ωB97M-V//r2SCAN+rVV10 predicts that benzene adsorbed on amorphous SiO2 with 4.1 F per nm² (adsorbed as the whole molecule, 0.69 per square nanometre) (remark: not checked against measurements; one small patch, and a learned potential made the glass; the surface is metastable, as it has a lower form) has an adsorption energy, defined as E(adsorbate/surface) − E(surface) − E(free adsorbate) of -0.58 eV.